* Ba5Ga2As (space group I4/mcm): r2SCAN free-carrier plasma frequency 1.85 eV, Fermi velocity vF (rms) 3.55 ×10⁵ m/s, λ × ρ0 54.2 ×10⁻¹⁶ Ω m², minimum plasma energy ħω_p 1.00 eV, maximum plasma energy ħω_p 2.15 eV, resistivity–mean free path product along the best axis 40.5 ×10⁻¹⁶ Ω m²
* orthorhombic Pd5Ge (space group Cmmm): r2SCAN free-carrier plasma frequency 4.39 eV, Fermi velocity vF (rms) 4.62 ×10⁵ m/s, λ × ρ0 12.6 ×10⁻¹⁶ Ω m², minimum plasma energy ħω_p 2.72 eV, maximum plasma energy ħω_p 5.45 eV, resistivity–mean free path product along the best axis 8.23 ×10⁻¹⁶ Ω m²
* W3Mo13 (space group Amm2): r2SCAN free-carrier plasma frequency 7.86 eV, Fermi velocity vF (rms) 8.52 ×10⁵ m/s, λ × ρ0 7.20 ×10⁻¹⁶ Ω m², minimum plasma energy ħω_p 7.74 eV, maximum plasma energy ħω_p 7.99 eV, resistivity–mean free path product along the best axis 6.96 ×10⁻¹⁶ Ω m²
* tetragonal Ru2CsAs2 (space group I4/mmm): r2SCAN free-carrier plasma frequency 3.02 eV, Fermi velocity vF (rms) 3.94 ×10⁵ m/s, λ × ρ0 21.8 ×10⁻¹⁶ Ω m², minimum plasma energy ħω_p 1.35 eV, maximum plasma energy ħω_p 3.57 eV, resistivity–mean free path product along the best axis 15.9 ×10⁻¹⁶ Ω m²
* SrCa2Pt2 (space group P4/mbm): r2SCAN free-carrier plasma frequency 2.12 eV, Fermi velocity vF (rms) 4.96 ×10⁵ m/s, λ × ρ0 54.9 ×10⁻¹⁶ Ω m², minimum plasma energy ħω_p 2.00 eV, maximum plasma energy ħω_p 2.35 eV, resistivity–mean free path product along the best axis 45.4 ×10⁻¹⁶ Ω m²
* tetragonal Cu4La3Ca (space group P4/mmm): r2SCAN free-carrier plasma frequency 3.94 eV, Fermi velocity vF (rms) 4.07 ×10⁵ m/s, λ × ρ0 13.9 ×10⁻¹⁶ Ω m², minimum plasma energy ħω_p 3.90 eV, maximum plasma energy ħω_p 3.96 eV, resistivity–mean free path product along the best axis 13.3 ×10⁻¹⁶ Ω m²
* AgTe2Se (space group I4/mmm): r2SCAN+rVV10 free-carrier plasma frequency 6.82 eV, Fermi velocity vF (rms) 10.9 ×10⁵ m/s, λ × ρ0 12.8 ×10⁻¹⁶ Ω m², minimum plasma energy ħω_p 6.43 eV, maximum plasma energy ħω_p 7.01 eV, resistivity–mean free path product along the best axis 11.7 ×10⁻¹⁶ Ω m²
* BiTaTe2 (space group P1): r2SCAN+rVV10 free-carrier plasma frequency 2.98 eV, Fermi velocity vF (rms) 5.95 ×10⁵ m/s, λ × ρ0 38.3 ×10⁻¹⁶ Ω m², minimum plasma energy ħω_p 0.88 eV, maximum plasma energy ħω_p 4.96 eV, resistivity–mean free path product along the best axis 15.0 ×10⁻¹⁶ Ω m²